Simulation summary

Calculations on layered hexagonal AlN co-doped with 16.7 cat% Mg and 8.33 cat% Ta, held flat (lattice-matched in plane to wurtzite (0001), biaxially strained by -3%, one SQS supercell (Al₃₆Mg₈Ta₄N₄₈)) with LDA (remark: not checked against measurements) yield a lattice parameter a of 3.068 Å and a c-axis lattice constant of 4.556 Å.
With ωB97M-V//r2SCAN+rVV10, we obtain for the etch reaction NiCl2(s) + 2 NH3(g) → NiCl2(NH3)2(g) of crystalline NiCl₂ (space group R-3m) (remark: only r2SCAN+rVV10 has a lab check's verdict; another spin state is close in energy) an overall reaction energy per removed atom of 0.32 eV.
Calculations on an interstitial W atom in macedonite (lead(II) titanate) with HSE06 (remark: a lower state may be missing; an unsure finite-size correction; the guest may have taken a host atom's site; this method missed its lab check on levels) yield a ZPL energy for hole capture by the +5 charge state of 1.74 eV, a d_FC (hole capture, initial charge state +5) of 0.98 eV, an average phonon energy ⟨ħω⟩ for hole trapping at a defect of charge +5 of 67 meV, a Huang–Rhys factor S (lower bound, hole capture, q = +5) of 14.7, a classical hole capture barrier (q = +5) of 0.14 eV and a PL peak position for radiative hole capture by the +5 charge state of 0.76 eV.
With RPBE//rev-vdW-DF2, we obtain for H adatom on Ir(111) already carrying 5.8 NH species/nm² (cell cross-section 1.03 nm^2) (remark: the same calculation in rev-vdW-DF2 missed its lab check on clean surfaces) an E_form (ref. H₂(g)) of -0.35 eV and an E_ads − E_ads(clean surface), positive if weaker of 0.02 eV.
With r2SCAN, we obtain for an O atom (bonded to 3 In; to 4 In without the defect; 1.87 Å from the defect) at an O vacancy (charge +2; the missing O was bonded to 4 In; nearest metals In at 1.8 Å, In at 2.3 Å, In at 2.7 Å, In at 2.7 Å and In at 3.4 Å) in amorphous In-Zn oxide (In:Zn = 1:1) (remark: not checked against measurements; a learned potential made the glass; the structure isn't a minimum in HSE06; includes a lasting rearrangement of the glass; without the cell's charged background, about 0.2 eV higher per unit of positive charge; with the core hole its sign may differ) an initial-state oxygen 1s core-electron binding energy minus its mean value in the film without defects of -0.09 eV and an initial-state oxygen 1s core-electron binding energy minus that of the same atom without the defect of -0.43 eV.
With PBEsol on HSE06 geometries, we obtain for the model's 2 Ge atoms bonded to three Ge and one H in the Ge in a stack of GeO₂ on (110) germanium (remark: atoms' shifts narrowly missed their lab check; one small model of the interface) a mean Ge 2p chemical shift (initial state) from the average binding energy in the bulk-like Ge region of -0.30 eV, a minimum initial-state Ge 2p core-level shift relative to the mean line inside the Ge of -0.31 eV and a highest Ge 2p core-level binding-energy shift without final-state effects, measured from the mean line inside the germanium of -0.29 eV.
Calculations on an isolated V⁰–Zr⁰ atom pair (lowest-lying state found, unrestricted orbitals) with scalar-relativistic r2SCAN yield an expectation value of S² at a separation of 1.2 Å of 0.75, an expectation value of S² at a separation of 1.3 Å of 0.75, an expectation value of S² at a separation of 1.4 Å of 0.75, an expectation value of S² at a separation of 1.5 Å of 1.49, an expectation value of S² at a separation of 1.6 Å of 1.76 and an expectation value of S² at a separation of 1.8 Å of 3.78.
Calculations on barium-doped Hf₀.₅Zr₀.₅O₂, monoclinic P21/c polymorph, 6.25% cation-site substitution, 3.12% of O sites vacant as compensation (in-plane lattice fixed to the polar phase's (001) plane at +2% biaxial strain, most stable orientation of this phase, one Hf₁₅Zr₁₅Ba₂O₆₂ special quasirandom structure) with r2SCAN+rVV10 yield an average Z*_Born(Ba) of 2.89 e, an average Z*_Born(Hf) of 5.16 e, an average Z*_Born(Zr) of 5.21 e and an average Z*_Born(O) of -2.60 e.
With DD-PBE0, we obtain for an O vacancy in amorphous In-Ga oxide (In:Ga = 1:1) (mean over samples, Fermi level at the conduction band minimum, against ½O2) (remark: a learned potential made the glass; not checked against measurements) a formation energy of the most stable site plus percolation barrier for migration, charge +2 of 4.21 eV.
Calculations on an O atom (bonded to 1 In, 1 Ga and 1 Zn at 1.85 to 2.06 Å) in low-density non-crystalline InGaZnO₄ (mass density 5.53 g/cm³) (defect-free quenched configuration #8) with r2SCAN with semicore states (remark: such values missed their lab check; a learned potential made the glass) yield a ¹⁷O quadrupole coupling C_Q (eQV_zz/h) of 4.99 MHz.
Calculations on a complex of a C atom occupying an Al lattice site and an interstitial H atom in sapphire (aluminum(III) oxide) (charge -1, spin 1/2, about C1 symmetry, nucleus: Al with 6 O at 1.77 to 2.04 Å, 2.79 Å from the atom with the most spin) with HSE06 (remark: this charge is never the stable one; the isotropic part lacks core polarization) yield a principal ²⁷Al hyperfine coupling of smallest magnitude of 24.6 MHz, a ²⁷Al principal hyperfine constant A_ii (middle in magnitude) of 25.1 MHz and a largest-magnitude principal component of A(²⁷Al) of 31.1 MHz.
With r2SCAN, we obtain for a Ga atom (bonded to 4 O; 3.53 Å from the defect) at an O vacancy holding one H (charge -1; as H on metal; the missing O was bonded to 3 Ga; nearest metals Ga at 1.8 Å, Ga at 2.2 Å, Ga at 2.4 Å, Ga at 2.8 Å and Zn at 3.2 Å) in amorphous In-Ga-Zn oxide (In:Ga:Zn = 1:4:1) (remark: not checked against measurements; a learned potential made the glass; it may ionize in a larger cell; metals trap two of the electrons, and in HSE06 such forms are almost never as stable as charge +1; without the cell's charged background, about 0.2 eV higher per unit of positive charge; with the core hole its sign may differ) an initial-state gallium 1s core-electron binding energy minus its mean value in the film without defects of 0.05 eV and an initial-state gallium 1s core-electron binding energy minus that of the same atom without the defect of -0.16 eV.